According to DFT-PBEsol, a (10-10) slab of hexagonal Se2TeZn3 (P6_3mc, #186) (3.5 Å thin film) has an EA of 3.45 eV.
At the DFT-HSE06 level, a (100) slab of orthorhombic STe2Zn3 (Imm2, #44) (12.4 Å thin film) shows an EA of 3.25 eV.
At the DFT-r2SCAN level, a (110) slab of cubic F6K2NaRh (Fm-3m, #225) (8.9 Å thin film) shows an EA of 3.44 eV.
According to DFT (LDA), a two-dimensional crystal of 2H-MoSSe (P6_3mc, #186) (1 ML) (remark: doubtful) has an EA of 4.70 eV.